Calculated properties

| Formula | System | Method | Remark | Isotropic ¹¹⁵In hyperfine coupling [MHz] | Principal ¹¹⁵In hyperfine value (smallest in size) [MHz] | Principal ¹¹⁵In hyperfine value (middle in size) [MHz] | Principal ¹¹⁵In hyperfine value (largest in size) [MHz] |
|---|---|---|---|---|---|---|---|
| amorphous InGaZnO4 of low density (5.24 g/cm³) | In atom (neighbours O at 2.05, 2.06, 2.17 and 2.24 Å; nearest metal Zn at 3.00 Å; 4.99 Å from the defect) at an O vacancy with one H 3.9 Å away (charge 0; as H on metal; the missing O was bonded to 1 In, 2 Ga and 1 Zn; the metals nearest to the vacant site are In at 2.0 Å, Zn at 2.3 Å, Zn at 2.4 Å, In at 2.6 Å and Zn at 3.5 Å) | DFT (r2SCAN) | not checked against measurements; a learned potential made the glass; it may ionize in a larger cell; this method's Ga and In couplings were 30 to 70% too small in two measured radicals; the isotropic part lacks core polarization; this form is never the stable one in HSE06 | 266 | 264 | 264 | 269 |